Calculations on a Ga atom (bonded to 4 O; 3.01 Å from the defect) at an O vacancy holding one H (charge +1; as H on metal; the missing O was bonded to 3 Ga; nearest metals Ga at 1.7 Å, Ga at 2.1 Å, Ga at 2.3 Å, Ga at 3.3 Å and Ga at 3.3 Å) in am-Ga2O3 with HSE06 on r²SCAN geometries (remark: such values missed their lab check; a learned potential made the glass) yield a gallium-71 quadrupolar coupling C_Q of -15.4 MHz.
With HSE06 on r²SCAN geometries, we obtain for a Ga atom (bonded to 4 O; 3.89 Å from the defect) at an O vacancy (charge 0; the missing O was bonded to 3 Ga; nearest metals Ga at 1.2 Å, Ga at 1.7 Å, Ga at 3.0 Å, Zn at 3.1 Å and Ga at 3.5 Å) in amorphous multicomponent oxide with In, Ga and Zn cations in a mole ratio of 1:4:1 (remark: such values missed their lab check; a learned potential made the glass) a gallium-71 quadrupolar coupling C_Q of -12.4 MHz.
Calculations on a Ga atom (neighbours O at 1.82, 1.84, 1.90 and 1.94 Å; nearest metal Zn at 2.84 Å; 3.3 Å from the defect) at interstitial H (charge +1; as a hydroxyl; nearest metals Ga at 2.3 Å, Ga at 2.6 Å, Ga at 2.7 Å, Ga at 3.1 Å and Ga at 3.3 Å) in a-Ga-Zn-O (cation ratio Ga:Zn = 2:1) with HSE06 on r²SCAN geometries (remark: such values missed their lab check; a learned potential made the glass; includes a lasting rearrangement of the glass) yield a gallium-71 quadrupolar coupling C_Q of 25.6 MHz and an asymmetry η_Q of the quadrupole coupling tensor of 0.83.
Calculations on a Ga atom (bonded to 4 O; 3.32 Å from the defect) at an O vacancy holding one H (charge -1; as H on metal; the missing O was bonded to 1 Ga and 3 Zn; nearest metals Zn at 1.5 Å, Ga at 1.7 Å, Zn at 2.0 Å, Zn at 2.3 Å and Ga at 3.4 Å) in amorphous multicomponent oxide with In, Ga and Zn cations in a mole ratio of 1:3:6 with LAK on r²SCAN geometries (remark: such values missed their lab check; a learned potential made the glass; metals trap two of the electrons, and in HSE06 such forms are almost never as stable as charge +1) yield a gallium-71 quadrupolar coupling C_Q of -12.4 MHz.
With HSE06 on r²SCAN geometries, we obtain for a Ga atom (bonded to 5 O at 1.87 to 1.99 Å) in amorphous In-Ga-Zn oxide (In:Ga:Zn = 3:2:1) (defect-free, quenched sample 8) (remark: such values missed their lab check; a learned potential made the glass) a gallium-71 quadrupolar coupling C_Q of -14.3 MHz.
With HSE06 on r²SCAN geometries, we obtain for a Ga atom (bonded to 4 O at 1.84 to 1.86 Å) in a-Ga-Zn-O (cation ratio Ga:Zn = 1:2) (non-defective cell, melt-quench realization 4) (remark: such values missed their lab check; a learned potential made the glass) a gallium-71 quadrupolar coupling C_Q of 10.6 MHz.
With HSE06 on r²SCAN geometries, we obtain for a Ga atom (bonded to 4 O; 3.10 Å from the defect) at an O vacancy holding one H (charge +1; as H on metal; the missing O was bonded to 3 Ga; nearest metals Ga at 1.8 Å, Ga at 2.1 Å, Ga at 2.9 Å, Ga at 3.1 Å and Ga at 3.7 Å) in amorphous Ga-Zn oxide (Ga:Zn = 5:1) (remark: such values missed their lab check; a learned potential made the glass; includes a lasting rearrangement of the glass) a gallium-71 quadrupolar coupling C_Q of 14.9 MHz.
Calculations on a Ga atom (bonded to 5 O; to 4 O without the defect; 2.64 Å from the defect) at interstitial H (charge -1; as a hydroxyl; nearest metals Zn at 2.5 Å, Ga at 2.5 Å, Ga at 2.6 Å, Zn at 2.9 Å and Ga at 3.1 Å) in amorphous multicomponent oxide with In, Ga and Zn cations in a mole ratio of 1:2:1 with r2SCAN (remark: such values missed their lab check; a learned potential made the glass; it may ionize in a larger cell; metals trap two of the electrons, and in HSE06 such forms are almost never as stable as charge +1; includes a lasting rearrangement of the glass) yield a gallium-71 quadrupolar coupling C_Q of 8.0 MHz and an asymmetry η_Q of the quadrupole coupling tensor of 0.33.